Simulation summary

According to DD-RSH-CAM, Al on Te's site in alpha-TeO2 in P41212 (remark: the host's gap may be too wide) has a (1−/3−) charge transition level above the VBM of 3.54 eV and a (1−/3−) charge transition level below the CBM of 1.39 eV.
At the r2SCAN+rVV10 level, an α-PbO2-type TiO2 supercell of 8 formula units with 1 Ti replaced by Pb and another 2 by Ta (most stable configuration found, fully relaxed cell, P1 symmetry) (remark: not checked against measurements; the α-PbO2-type cell is partly reconstructed; the α-PbO2-type cell's phonons weren't tested) shows a min. lattice const. of 4.690 Å, an intermediate lattice parameter of 5.037 Å, a largest unit cell length of 5.629 Å, a volume per formula unit of 33.20 Å³ and a maximum atomic offset with respect to the ideal structure of 0.93 Å.
At the r2SCAN + Kubo-Greenwood on PBEsol geometries level, randomly placed Al vacancies in tetragonal TiAl (titanium aluminide) in P4/mmm, No. 123 (11.8 defects per 100 lattice sites, i.e. 24% of the Al sublattice, static lattice, directionally averaged) (remark: not checked against measurements; the lattice partly rebuilt itself on relaxing; a cell changed shape, which a film might not allow) shows a ρ_res of 199 μΩ-cm and a residual electrical resistivity normalized by defect concentration of 17 μΩ cm per % of sites.
At the CCSD(T)//PBE0-D3(BJ) level, the gas-phase reaction MoH(NMe2)3 → Mo(NMe2)2 + HNMe2 (remark: not checked against measurements; a ground state's spin is unsure) shows a ΔH_rxn at 298 K of 174.8 kJ/mol.
According to scalar-relativistic r2SCAN, an isolated pair of neutral C and Y atoms (lowest electronic state found) has a relative energy E_rel of the second-lowest vs. the lowest electronic configuration found at 0.7 Å of 0.38 eV, a relative energy E_rel of the second-lowest vs. the lowest electronic configuration found at 0.8 Å of 0.59 eV, a relative energy E_rel of the second-lowest vs. the lowest electronic configuration found at 0.9 Å of 0.76 eV and a relative energy E_rel of the second-lowest vs. the lowest electronic configuration found at 1 Å of 0.96 eV.
At the scalar-relativistic r2SCAN level, an isolated pair of neutral Cu and Ga atoms (lowest electronic state found) shows a highest occupied one-electron energy level at an internuclear separation of 1.2 Å of -4.37 eV, a highest occupied one-electron energy level at an internuclear separation of 1.3 Å of -4.15 eV, a highest occupied one-electron energy level at an internuclear separation of 1.4 Å of -4.28 eV, a highest occupied one-electron energy level at an internuclear separation of 1.5 Å of -4.37 eV, a highest occupied one-electron energy level at an internuclear separation of 1.6 Å of -4.46 eV and a highest occupied one-electron energy level at an internuclear separation of 1.8 Å of -4.59 eV.
At the rev-vdW-DF2 level, the reaction CNH* → CN* + H* on N/Ti-terminated TiN(100) (remark: this method missed its lab check) shows an activation energy from the adsorbed reactant of 0.75 eV.
At the r2SCAN on HSE06 geometries level, a hydrogen–magnesium defect pair (H(i)–Mg(Al)) in alpha-aluminum oxide (charge +1, spin 1/2, about C1 symmetry, nucleus: O with 3 Al at 1.88 to 1.99 Å, with the most spin) (remark: this charge is never the stable one; in a test radical the isotropic part was over 25% off the all-electron value) shows an isotropic hyperfine parameter a for ¹⁷O of -91.9 MHz and an anisotropic ¹⁷O hyperfine coupling constant b (A∥ = a + 2b) of -109 MHz.
According to scalar-relativistic MP2, the Br + Sb system (two neutral atoms in free space) (lowest state found, referenced to the free atoms) (remark: not checked against measurements; less sure, as one determinant describes the pair poorly) has a pair interaction energy at an interatomic distance of 0.4 Å of 5070.1 eV.
According to r2SCAN+rVV10, EtOH adsorbed on bare β-Mo2N(001) (coverage 0.69 per nm², intact) (remark: the surface is metastable, as it has a lower form) has a shortest bond length between an O atom of the adsorbate and an Mo atom of the surface of 2.27 Å and a largest change in C–O bond distance upon adsorption of 0.028 Å.
According to ωB97X-D3(BJ), gaseous ZrCl3Br (name: bromotrichlorozirconium) has a distance from the zirconium centre to a ligand chlorine atom of 2.311 Å, a Zr–Br distance of 2.458 Å, an angle Br-Zr-Cl of 110 deg and a θ_Cl-Zr-Cl of 109 deg.
At the LDA on r2SCAN geometries level, slip by 1/6[-1-12] on (111) in TiC in Fm-3m (remark: not checked against measurements; the energy rises all the way to the end) shows an unstable stacking-fault energy, relaxed only along the normal of 3051 mJ/m².
According to CCSD(T)//ωB97X-D3(BJ), the gas-phase dissociative ionization e⁻ + SiMe3(NMe2) → SiMe2(NMe2) + CH3⁺ + 2 e⁻ (remark: not checked against measurements) has a thermodynamic energy threshold E_thr at 0 K of 13.66 eV.
According to ωB97M-V//ωB97X-D3(BJ), the gas-phase dissociation SnF3(OH)⁻ → SnF3⁻ + OH (remark: not checked against measurements) has an energy change on dissociation at 0 K of 1.56 eV.
According to LAK with a full core hole on r2SCAN geometries, an O atom (of a hydroxyl; neighbours Zn at 1.97 Å (which has 4 O), In at 2.11 Å (6 O); H at 0.984 Å; 0.98 Å from the defect) at interstitial H (charge +1; as a hydroxyl; nearest metals Zn at 2.5 Å, In at 2.7 Å, Zn at 2.8 Å, Ga at 3.0 Å and Zn at 3.0 Å) in amorphous 1:3:2 indium-gallium-zinc oxide (remark: such values missed their lab check; a learned potential made the glass) has a shift in the O K-edge absorption threshold with respect to the same atom without the defect of 2.36 eV and a ΔE_centroid (O K-edge XAS, relative to the same atom without the defect) of 0.89 eV.
At the HSE06 on r2SCAN geometries level, an O atom (bonded to 4 Zn; 2.92 Å from the defect) at an O vacancy holding one H (charge +1; as H on metal; the missing O was bonded to 2 Ga and 2 Zn; nearest metals Zn at 1.6 Å, Zn at 1.9 Å, Ga at 3.1 Å, Zn at 3.1 Å and Ga at 3.2 Å) in amorphous oxide of Ga and Zn in the atomic ratio 1:1 (remark: such values missed their lab check; a learned potential made the glass; includes a lasting rearrangement of the glass) shows an electric quadrupole coupling constant C_Q of the O-17 nucleus of 1.89 MHz.
According to r2SCAN, a hydrogen–vacancy defect pair (H(i)–V(In)) in monoclinic InGaZnO4 (IGZO) in P2/m, No. 10 (row-ordered Ga/Zn, charge state -2, Cs symmetry) has a hydrogen–oxygen bond distance in the defect center of 0.976 Å and a total spin moment m_spin of 0 μ_B.
According to B2GP-PLYP-D3(BJ)//ωB97X-D3(BJ), the gas-phase dissociative electron attachment e⁻ + TiCp(NH2)3 → Ti(NH2)3 + Cp⁻ (remark: not checked against measurements) has a thermodynamic energy threshold E_thr at 0 K of 1.74 eV.
At the RPBE//r2SCAN+rVV10 level, the reaction H* + H* → H2(g) (recombinative desorption) at two neighbouring top atoms (Ga-H and Ga-H) on H-covered GaN(0001), strained by −1.5% in its plane (θ(H) = 3/4, in-plane cell area 1.02 nm²) (remark: not checked against measurements) shows an E_rxn to fully separated products of 1.98 eV, a reaction energy with products still adsorbed of 2.04 eV and an energy cost of desorbing the gaseous product from the surface of -0.05 eV.
According to LC-ωPBE-D3(BJ)/SMD//B3LYP-D4, the aqueous oxidation of the Si-Si bond of Si(SiH3)F2-SiH3 (a cluster model of silicon) by H2O2 with H3O⁺ (stepwise oxidation mechanism, with 3 additional explicit waters, etchant as a preformed complex at 1 M) (remark: this method missed its lab check) has a free energy of the pre-reaction complex with respect to the isolated reactants at 25 °C of 23.9 kJ/mol, a relative Gibbs energy of the intermediate adduct (25 °C, separated reactants taken as zero) of 51.5 kJ/mol, a relative Gibbs energy of TS2 at 25 °C (forming Si-O, breaking Si-Si and O-O, transferring H, separated reactants = 0) of 93.8 kJ/mol and a Gibbs free energy of the product complex relative to the separated reactants at 25 °C of -527.2 kJ/mol.
At the RPBE on r2SCAN geometries level, Au on Ta's site in amorphous Ru50Ta50 (mean over sites) (remark: not checked against measurements; a learned potential made the glass; only 2 sites gave a value; sites were chosen for an easy hop of the host's atom) shows an attractive interaction energy with a neighbouring Ta vacancy (negative if repulsive) of 0.12 eV and an E_m into a neighbouring V_Ta of 0.72 eV.
According to HSE06, a Si dangling bond (backed by three Si, a centre of the Pb family) with P in place of the Si near the interface of Si4O5N2/Si(001) (d_int = 0.9 Å (in Si, from interface #1)) (remark: one site in one model) has a total spin moment in charge state 0 of 0.00 μ_B, a shortest bond distance from the P atom, to a neighbouring Si, charge state 0 of 2.242 Å and an intrinsic atomic orbital charge, P atom, q = 0 of -0.38 e.
According to r2SCAN+rVV10//rev-vdW-DF2, a (100) slab of tetragonal VAl3 (vanadium trialuminide) in I4/mmm, No. 139 (axes: 3.8 × 3.8 × 8.3 Å) (remark: not checked against measurements) has a work function of 4.56 eV.
According to r2SCAN-D4//ωB97X-D3(BJ), the gas-phase dissociative ionization e⁻ + Al(CH2tBu)Cl2 → Al(CH2tBu)Cl + Cl⁺ + 2 e⁻ (remark: not checked against measurements) has a thermodynamic energy threshold E_thr at 0 K of 18.03 eV.